## a 4-atom In cluster on hydroxylated monoclinic HfO2(-111), with 2.3 terminal OH and 2.3 bridging OH per nm², lowest flat-lying form
r2SCAN+rVV10 results
minimum In-In interatomic distance in the cluster: 2.85 Å
d$_{min}$(O_surf): 2.43 Å
Bader charge transfer from the cluster to the support (positive when the cluster loses electrons): 0.72 e
μ$_{spin}$(cluster), Hirshfeld: 0.0 μ_B
E$_{adh}$, frozen free-cluster reference (positive = bound): 3.08 eV

## zinc blende GaAs, (V$_{\mathrm{As}}$–Si$_{\mathrm{Ga}}$) defect complex, charge +1, spin 1/2, about Cs symmetry, nucleus: As with 4 Ga at 2.44 to 2.50 Å, 6.13 Å from the atom with the most spin, mean of 2 alike
hybrid DFT (HSE06) results
remark: this charge is never the stable one; the isotropic part lacks core polarization; in a test radical the isotropic part was over 25% off the all-electron value
arsenic-75 hyperfine tensor eigenvalue with the smallest absolute value: 55.1 MHz
intermediate-magnitude principal value of the ⁷⁵As hyperfine tensor: 56.5 MHz
⁷⁵As hyperfine principal component A$_{zz}$ (largest in magnitude): 88.4 MHz